ordered Mg1.75Zn0.25Sn [P-43m, No. 215]
functional: SevenNet-0 (machine-learned potential)
bulk modulus B0: 35 GPa

ordered Ba0.2Sr0.8O [C2/m, No. 12]
functional: DFT (PBEsol)
εs: 24.8

lead cadmium selenide (PbCdSe2) [R3m, No. 160]
functional: DFT (r2SCAN)
E_form: -0.59 eV atom⁻¹

HgO [P3221], +4.5% biaxial strain in the (11-20) plane
functional: BLYP+D3
remark: without LO-TO splitting
top zone-centre optical mode: 510 cm^-1